| compound | symmetry | case | theory | remark | heat of formation [eV per atom] | experimental value |
|---|---|---|---|---|---|---|
| AsTe | Fm-3m | - | DFT-PBEsol | - | 0.07 | - |
| Cu6InSn | P-6m2 | - | DFT-r2SCAN | - | 0.01 | - |
| AlAuO2 | Pna21 | - | DFT-r2SCAN | - | -1.92 | - |
| In2Ga2B4AsP7 | P1 | P1 order with 26% unlike pairs | DFT-r2SCAN | doubtful: a label or description may not fit the structure that was computed | -0.19 | - |
| KNaRbSb | P63mc | - | SOGGA | - | -0.37 | - |
| MoTi4 | R-3m | - | RPA@r2SCAN | - | 0.01 | - |
| NbS2 | P63/mmc | initial space group P63/mmc | rVV10 | - | -1.16 | NbS2 (phase not stated): formation enthalpy -356 kJ/mol (298.15 K) |
| C3Se8 | P-1 | - | r2SCAN+D3(BJ) | - | 0.36 | - |
| B3In2NSb4 | R3m | - | DFT-PBEsol | - | 0.47 | - |
| AgZnCdTlS4 | Ama2 | - | DFT-r2SCAN | - | -0.53 | - |
| HgMoZr2 | P4/mmm | - | TM | - | -0.20 | - |
| Hg2MgS2Se | Cmc21 | - | DFT (LDA) | doubtful: it includes the strain energy of another functional's geometry | -0.68 | - |